Simulation summary

Pd₄Au₅ (space group Immm, #71) was studied in PET-OMat-S (machine-learned potential), where its bulk modulus K equals 150 GPa.
Within evGW0@r²SCAN, Mg₃Ga₂SnO₈ (space group Cm, #8) is found to have a calculated largest E_g near the Fermi energy of 4.765 eV and a calculated E_LUMO − E_HOMO of 4.765 eV.
Ti₂MoGe₂ (space group P4/mbm, #127) was studied in HSE12, where its calculated band gap E_g equals 0.00 eV.
Within r²SCAN, Mg substituting for Al in RuAl₂ (space group I4/mmm, #139) (1 in every 18 substituted) is found to have a calculated E_LUMO − E_HOMO of 0.000 eV.
Within GGA-PBEsol, a Co₂Ni₃Al₂(001) slab (space group C2/m, #12) (film 11.2 angstroms in thickness) is found to have a γ_surf of 3.08 J m-2.
Pt substituting for Nb in 1T-NbS2 (space group P-3m1) (1 in 9) was studied in DFT-LDA, where its average DOS within approximately ±0.4 eV of the Fermi level equals 0.498 states/eV per atom.
Fe₉S₈ (space group Fm3̄m, #225) was studied in PBEsol+DMFT, where its largest local d moment surviving at long times in the paramagnet equals 1.228 μB, its maximum instantaneous local moment of a d shell equals 2.069 μB and its quasiparticle mass enhancement 1/Z equals 2.724.
Ga substituting for Si (site 5 of 6) in SnSi₆C₂Ge₅ (space group R3m, #160) (1 in every 18 substituted) was studied in r²SCAN, where its substitutional energy equals 0.24 eV.
Within BLYP, a La₈Ir₃(0001) slab (space group R3̄, #148) (film 12.2 angstroms in thickness) (remark: doubtful: it includes the strain energy of another functional's geometry) is found to have a γ_surf of 0.69 J m-2.
Within r²SCAN, a neutral Pt self-interstitial in MgSc₂Pt₂ (space group P4/mbm, #127) (30-atom host supercell) is found to have a displacement d_max of the most displaced host atom of 1.370 angstrom.
Within GGA-PBEsol, a neutral missing Ba atom in Ba₂YbTaO₆ (space group I4/mmm, #139) (30-atom host supercell) is found to have a maximum spin magnetic moment on a single atom of 0.949 μB.
Ti substituting for Hf (site 2 of 2) in Hf5NbN6 (space group R32) (1 in 20) was studied in r²SCAN+SOC, where its average DOS within approximately ±0.4 eV of the Fermi level equals 0.281 states/eV per atom.
Within SevenNet-0 (machine-learned potential), ZrNbW₄Cr₂N₄ (space group I4mm, #107) is found to have a G_H of 94.11 GPa, a modulus of elasticity (Hill average) of 256.9 GPa, a highest phonon frequency at q = 0 for the cell used in the calculation of 778.7 cm^-1, an E_mix (ref. NbW₂CrN₂ and ZrW₂CrN₂, both P4mm) of -11.41 meV atom⁻¹, a ν (Hill average) of 0.365 and a polycrystalline longitudinal elastic wave velocity v_l of 5.904 km s⁻¹.
a SrZn₂F₆(112̄0) slab (space group P3̄1m, #162) (film 10.6 angstroms in thickness) was studied in GGA-PBEsol, where its ionization potential equals 7.73 eV.
Cd₂Zn₃S₅ (space group Cm, #8) was studied in GGA-PBEsol, where its cell length a equals 6.761 angstrom, its b lattice parameter equals 3.909 angstrom, its c-axis lattice parameter equals 16.33 angstrom, its ρ_calc equals 4.516 g/cm3, its nearest-neighbor distance averaged over all atoms equals 2.358 angstrom and its avg. distance from Cd to its 4 NNs equals 2.486 angstrom.
Within rev-vdW-DF2, Rh substituting for Si in Mn3Si (space group Fm-3m) (25% Rh) (remark: doubtful: the result may owe much to the strain of another method's geometry) is found to have an average DOS within approximately ±0.4 eV of the Fermi level of 1.203 states/eV per atom, a spin polarisation in the vicinity of the Fermi level of 42.90 %, a net μ_spin per cell of 1.378 μB and a maximum spin magnetic moment on a single atom of 2.818 μB.
Within r²SCAN, the (110) surface of Ta3NbMo2 (space group P4/mmm) (9.1 Å film) is found to have a calculated band gap E_g of 0.00 eV.
Within DFT-LDA, a Ti₅Rh₄Pt(110) slab (space group P4/mmm, #123) (film 6.1 angstroms in thickness) is found to have an average DOS within approximately ±0.2 eV of the Fermi level of 0.978 states/eV per atom.
Cd substituting for Mg (next to 1 Mg, 3 Ru and 12 Zn) in Mg3RuZn8 (space group P3m1) (1 in 9) was studied in r²SCAN+SOC, where its average DOS within approximately ±0.4 eV of the Fermi level equals 0.236 states/eV per atom.
a Nb₅W₃(110) slab (space group P4/mmm, #123) (film 6.8 angstroms in thickness) was studied in GGA-PBEsol, where its E_vac − E_F equals 4.69 eV.
Within PBEsol+DMFT, a 2D slab of MnAsS₄ is found to have a largest local d moment surviving at long times in the paramagnet of 2.433 μB and a maximum instantaneous local moment of a d shell of 2.819 μB.
Pd substituting for Ag in Sr₄Ag (space group R3̄m, #166) (1 in every 7 substituted) was studied in HSE, where its substitutional energy equals -1.40 eV.
Within rVV10, Cl substituting for Se (next to 2 Ta and 1 W) in TaWS₃Se (space group P1, #1) (1 in every 4 substituted) is found to have a substitutional energy of -1.05 eV.
Within HSE, Pd₈Te₇Cl (space group P3̄m1, #164) (two widely spaced dopants) (remark: doubtful: it includes the strain energy of another functional's geometry) is found to have a pair association energy (negative favors association) of -0.047 eV.